Computed values

PBE run on MnFePt2 (space group I-4m2) (remark: not the ground state) finished: N(E) within ~0.2 eV of EF = 0.788 states/eV per atom, average electron speed at the Fermi level = 3.065 10⁵ m/s, DOS spin polarization near EF = -24.28 %, highest spin moment of any atom = 3.567 Bohr magnetons
r²SCAN+D3(BJ) run on ScIn2P2As (space group P-6m2) finished: ΔEf = -0.38 eV per atom
PBE run on zinc-blende indium mononitride, (001) in-plane biaxial strain of -1.6% finished: energy difference ΔE with respect to the unstrained lattice = 3.468 meV/atom, average in-plane stress (σxx + σyy)/2 (tensile > 0) = -2.167 GPa
HSE06@PBE run on TlGaZr2O6 (space group Amm2) finished: theoretical min. direct gap = 3.656 eV